Calculated properties

Formula & Method & Remark & Thermochemical threshold energy at 0 K [eV] \\
\hline
the gas-phase ion-pair formation e⁻ + SiBr(NMe2) → Si(NMe2)⁺ + Br⁻ + e⁻ & CCSD(T)//ωB97X-D3(BJ) & not checked against measurements & 6.90 \\